Crystal; Space group; System; Method; Remark; Result
Sr2ZnAsSb; No. 36; -; PET-OMat-S+D3(BJ) (machine-learned potential); -; bulk modulus 37 GPa
Ta3Te4; No. 176; (0001) face, 3.6-Å-thick slab; HISS; doubtful: it includes the strain energy of another functional's geometry; surface energy 0.46 J/m²
Y4InSnC2; No. 187; neutral indium interstitial (In_i), 32-atom supercell; r²SCAN; doubtful: the result may have an error that comes from the set-up or the analysis; largest shift of a host atom 1.995 Å
A15 V3Co; -; platinum atom occupying a cobalt lattice site (Pt_Co), site fraction 1/8; r²SCAN; -; substitution energy -1.19 eV
La2PtPdP2; No. 187; -; GGA-PBEsol; -; density of states within about 0.4 eV of the Fermi level 0.396 states/eV per atom
tantalum diarsenide; No. 139; -; GGA-PBEsol; -; volume 16.3 Å³ per atom
potassium hexafluoroarsenate; No. 12; (001) face, 16.8-Å-thick slab; GGA-PBEsol; -; surface energy 0.04 J/m²
Rb2CdSnCl6; No. 148; -; r²SCAN+rVV10; -; calculated smallest direct gap 3.052 eV
Ta2NbMoB4; Amm2; neutral H interstitial, 24-atom cell; GGA-PBEsol; doubtful: two programs disagree under PBEsol; "reflectance at 589 nm 48.60 %; extinction coefficient at 589 nm 2.712; extinction coefficient at 193 nm 2.268"
Ir2NiGa; No. 225; ruthenium atom occupying an iridium lattice site (Ru_Ir), site fraction 1/16; SCAN+rVV10; doubtful: the cells may be in different spin or electronic states, so their differences needn't come from the stated change; "density of states within about 0.4 eV of the Fermi level 0.557 states/eV per atom; spin polarisation near the Fermi level -31.94 %; net spin moment of the cell 15.03 μB; largest spin moment on one atom 1.214 μB"
Cu5Zn2Al; -; (100)-oriented film, ~7 Å slab cut parallel to {110} of the tetragonal parent structure, with In occupying the outermost Al sites; GGA-PBEsol; -; "mean distance to the nearest neighbour 2.500 Å; height between the outermost atoms 6.419 Å; distance from a replaced site to the nearest atom of the rest of the film 2.667 Å"
KC2N2I; No. 12; neutral potassium-site vacancy (V_K), 24-atom supercell; GGA-PBEsol; doubtful: the moment doesn't fit the electron count, so bands are partly filled on this k-mesh; "net spin moment of the cell 0.778 μB; largest spin moment on one atom 0.094 μB"